Computed values

## monoclinic Na$_{2}$CuV$_{2}$O$_{4}$F$_{6}$·2H$_{2}$O (space group No. 14)
r2SCAN results
magnetic moment on the copper atom: 0.71 Bohr magnetons

## rhombohedral KNa$_{2}$NpF$_{6}$ (space group No. 146)
r2SCAN results
magnetic moment on the neptunium atom: 3.41 Bohr magnetons

## Fe4NiIr (space group P21/m)
r2SCAN results
magnetic moment on the nickel atom: 0.95 Bohr magnetons
magnetic moment on the iridium atom: 0.70 Bohr magnetons

## trigonal CsMgUBr$_{6}$ (space group No. 163)
r2SCAN+U results
magnetic moment on the uranium atom: 2.79 Bohr magnetons

## tetragonal NiPd$_{12}$Zn$_{3}$ (space group No. 123)
r2SCAN results
magnetic moment on the nickel atom: 1.01 Bohr magnetons

## orthorhombic HfTi$_{5}$In$_{7}$ (space group No. 44)
r2SCAN results
magnetic moment on the hafnium atom: -0.20 Bohr magnetons

## Na6TiBr8 (space group R-3m)
r2SCAN+U+rVV10 results
magnetic moment on the titanium atom: 1.66 Bohr magnetons

## K2CePuO4 (space group P2/m)
r2SCAN+U results
magnetic moment on the cerium atom: 0.94 Bohr magnetons
magnetic moment on the plutonium atom: 4.43 Bohr magnetons